## Ti2FeCoIr2Al2 [P-4m2]
r²SCAN results
bulk modulus: 220 GPa

## Sn<sub>2</sub>Se<sub>3</sub> [Cc, monoclinic]
r²SCAN+rVV10 results
electrons per atom (filled shells, Sn 5s): 1.6
band centre from the valence band top (filled shells, Sn 5s): -6.81 eV
electrons per atom (filled shells, Sn 5p): 1.9
electrons per atom (filled shells, Se 4p): 4.5
band centre from the valence band top (filled shells, Se 4p): -2.67 eV

## Na<sub>2</sub>PtS<sub>3</sub> [C2/m, monoclinic]
r²SCAN results
formation energy: -0.88 eV/atom

## cesium sodium tungsten bromide CsNaWBr6 [P-31c]
r²SCAN+U+rVV10 results
field gradient Vzz (Cs): -5.75 ×10²¹ V/m²
field gradient's asymmetry (Cs): 0.00
quadrupole coupling size (Cs): 0.477 MHz
highest NQR line (Cs): 0.102 MHz
field gradient Vzz (Na): 0.25 ×10²¹ V/m²
field gradient's asymmetry (Na): 0.00

## Tl3ZnMn2F9 [P-3m1]
HSE06 results
sizes of the largest moments within atomic spheres (Mn): 4.27 μB

## Rb<sub>2</sub>HgTiS<sub>4</sub> [Fddd, orthorhombic]
r²SCAN+rVV10 results
volume: 29.1 Å³/atom

## Fe<sub>4</sub>ZnGaC<sub>2</sub> [P-6m2, hexagonal]
r²SCAN results
reflectance (450 nm): 52 %
reflectance (550 nm): 54 %
reflectance (633 nm): 54 %
reflectance (650 nm): 55 %

## Ca<sub>2</sub>PdIn [R3m, rhombohedral]
r²SCAN+rVV10 results
formation energy: -0.48 eV/atom

## CsAuPaTe<sub>3</sub> [Cmcm, orthorhombic]
r²SCAN+rVV10 results
electron density of states mass: 11 m_e
effective density of conduction states at 300 K: 8.9e+20 per cm³
distance to the next conduction band of its spin: 0.00 eV
hole density of states mass: 23 m_e
effective density of valence states at 300 K: 2.8e+21 per cm³
distance to the next valence band of its spin: 0.00 eV

## KZnGaF<sub>6</sub> [Imma, orthorhombic]
r²SCAN results
nearest neighbours (Ga–F): 1.87 Å
nearest neighbours (Zn–F): 1.96 Å
nearest neighbours (K–F): 2.73 Å

## TiTaO<sub>4</sub> [Cmm2, orthorhombic]
r²SCAN+U shifted to the HSE06 gap results
refractive index at 589 nm (along a): 1.81
refractive index at 589 nm (along b): 2.20
refractive index at 589 nm (along c): 2.34

## Ca<sub>4</sub>Nb<sub>2</sub>O<sub>9</sub> [P-1, triclinic]
r²SCAN shifted to the HSE06 gap results
refractive index at 589 nm (at 38° from b): 2.06
refractive index at 589 nm (at 13° from a): 2.08
refractive index at 589 nm (at 9° from c): 2.10

## WRh<sub>3</sub>Pt [P-1, triclinic]
r²SCAN results
calculated band gap: 0.00 eV

## EuCu3Fe4O12 [Im-3]
r²SCAN+U results
net magnetic moment: 0.00 μB/atom

## Tl3Pb2CrSe6 [C2/m]
r²SCAN+rVV10 results
states at Fermi level with spin-orbit coupling: 0.33 per eV per atom

## Sr<sub>2</sub>CePtO<sub>6</sub> [C2/m, monoclinic]
r²SCAN results
hole mass (at 3° from the normal to the bc plane): 1.6 m_e
hole mass (at 3° from c): 3.6 m_e
hole mass (along b): 3.8 m_e